DFT results

A manganese atom occupying a silicon lattice site (MnSi) in beta-CSi (3C polytype, charge 0, spin 3/2, about Cs symmetry, nucleus: Mn with 4 C at 1.97 to 1.99 Å, part of the defect and with the most spin) was studied in DD-PBE0 on HSE06 geometries, where its atomic spin population (Voronoi partitioning) equals 3.111 electrons.

Within HSE06, the fluorine-yttrium pair (FO–YZr) in monoclinic O2Zr (charge +1, spin 1/2, on the O site with 3 Zr at a mean 2.09 Å, about C1 symmetry, nucleus: F with 2 Zr at 2.13 to 2.29 Å and 1 Y at 2.23 Å, part of the defect, 2.82 Å from the atom with the most spin) is found to have an atomic spin population (Voronoi partitioning) of 0.002 electrons and a p-orbital spin population in the atom's PAW sphere of 0.002 electrons.

The silicon-silicon pair (SiHf–SiHf) in monoclinic HfO2 (No. 14) (charge +1, spin 1/2, about C1 symmetry, nucleus: O with 3 Hf at 2.02 to 2.17 Å, 4.8 Å from the atom with the most spin) was studied in r²SCAN on HSE06 geometries, where its atomic spin population (Voronoi partitioning) equals 0.026 electrons.